DFT results

- non-crystalline Ga-Zn oxide of metal composition Ga:Zn = 1:1, Ga atom (with a share of the trapped electrons; neighbours O at 1.82, 1.89 and 1.90 Å; nearest metal Zn at 2.41 Å; 2.09 Å from the defect) at an O vacancy holding one H (charge -1; as H on metal; the missing O was bonded to 2 Ga and 2 Zn; nearest metals Zn at 1.9 Å, Ga at 2.1 Å, Ga at 2.1 Å, Zn at 2.2 Å and Zn at 3.2 Å): r2SCAN (remark: a learned potential made the glass; metals trap two of the electrons, and in HSE06 such forms are almost never as stable as charge +1) gain ΔNs in sphere-integrated s-state occupation, referenced to the same atom in the defect-free system 0.07
- [Cu(C4H13N3)(H2O)]+ (solvent: water), roughly tetrahedral, singlet, ligand bound by 3 amine N; ligand, in any protonation state: diethylenetriamine: ωB97M-V/SMD//B3LYP-D4 with no outer waters lowest Wiberg bond order from Cu to the ligand's amine N 0.06, highest Wiberg bond order from Cu to the ligand's amine N 0.19, Cu–O(water) Wiberg bond order 0.09
- polar orthorhombic (Pca21) Hf0.5Zr0.5O2 with Ti on 6.25% of the cation sites, ε = -1% (biaxial), (111) film, Hf15Zr15Ti2O64 SQS supercell, uniform P reversal, oxygen moving across the cation planes via a Pbcm structure: r2SCAN (remark: the same calculation in r2SCAN+rVV10 missed its lab check; real films switch at far lower fields) intrinsic coercive field from the maximum slope of the switching path, forward 15.2 MV/cm, intrinsic coercive field from the maximum slope of the switching path, backward 15.3 MV/cm
- gaseous CH3C(CH2)NC(CH3)NCCH2: PBE0-D3(BJ) dipole moment μ 1.30 D, highest occupied molecular orbital (HOMO) level -6.44 eV, theoretical HOMO/LUMO gap, ΔE(H-L) 5.92 eV, zero-point energy, E_ZPE 406.8 kJ/mol, standard molar entropy at 298 K 415 J/(mol K)
- InF3(01-12) slab, reaction In* + 3 F* + PMe3(g) → In vacancy + InF3(PMe3)(g) at a top In atom (originally bonded to 6 F), 1.17 nm² surface cell: rev-vdW-DF2//r2SCAN+rVV10 (remark: not checked against measurements) total reaction energy per atom removed 2.73 eV
- amorphous SiO2 surface of 4.1 OH/nm² carrying the O-MoO2Br* product of the MoO2Br2 step O-H* + MoO2Br2 → O-MoO2Br* + HBr, reaction MoO2Br* + H2 → MoHOBr(OH)*, 1.45 nm² supercell: rev-vdW-DF2//r2SCAN+rVV10 (remark: not checked against measurements; one patch of a glass that a learned potential made; the slab has a lower form) E(adsorbed products) − E(separated reactants) 0.07 eV
- Ni cluster of 2 atoms on the hydroxylated α-Al2O3(0001) surface, with 15.3 bridging OH per nm², prior to any reaction with the substrate: PBEsol (remark: the same calculation in r2SCAN+rVV10 missed its lab check; may include a change of the surface itself) energy of the heaped or upright form less the flat-lying form -0.45 eV
- the reaction CF2C(O)O* → CFC(O)O* + F* on Rh(211): optB88-vdW//rev-vdW-DF2 (remark: not checked against measurements) ΔE of reaction with adsorbates at infinite separation -0.60 eV
- InMe3 adsorbed on bare hexagonal La2O3(0001), adsorbed as the whole molecule, 0.83 per square nanometre: ωB97M-V//r2SCAN+rVV10 (remark: not checked against measurements) adsorbate binding energy Eb (more negative = stronger binding) -1.74 eV
- RuAl intermetallic (space group Pm-3m), Mo diffusion via vacancies, substituting for Al, as a complex with a vacant Al site: PBEsol on r2SCAN geometries (remark: not checked against measurements; activation energies built on it missed their lab check) 3D migration barrier 4.04 eV, energy of the highest solute–vacancy exchange transition state above the lowest-energy solute–vacancy pair 4.04 eV
- Y–Cd pair (neutral atoms, isolated), lowest-energy state found, with respect to the isolated atoms: scalar-relativistic ωB97M-V (remark: not checked against measurements) interaction potential at an internuclear distance of 0.7 Å 939.0 eV, interaction potential at an internuclear distance of 0.8 Å 563.1 eV, interaction potential at an internuclear distance of 0.9 Å 342.0 eV, interaction potential at an internuclear distance of 1 Å 214.9 eV, interaction potential at an internuclear distance of 1.1 Å 139.5 eV, interaction potential at an internuclear distance of 1.2 Å 92.88 eV
- Ru (space group Fm-3m), In_Ru at the ISF on the (111) plane: r2SCAN (VASP) Q_Bader(In), site nearest the fault plane 0.6 e, d_min(In–Ru) at the site closest to the fault plane 2.726 angstrom, off-site shift Δr(In) at the site closest to the fault 0.08 angstrom, Bader charge on In in the bulk-like region far from the fault 0.6 e, shortest nearest-neighbour distance d(In–Ru) at a site remote from the fault 2.768 angstrom, off-site shift Δr(In) at a site remote from the fault 0.00 angstrom